Simulation summary

crystal, symmetry, system, functional, theoretical E_gap [eV]
Cr2Ir, Fd-3m, +0.5% biaxial strain in the (001) plane, HSE, 0.0
Fe4C2AsSe, "P-6m2, No. 187", -, GGA-PBEsol, 0.0
C2H5AsO2, "P1, No. 1", at 4 GPa, r2SCAN+D3(BJ), 4.3
LaCo3CuC, "P6/mmm, No. 191", -, AM05, 0.0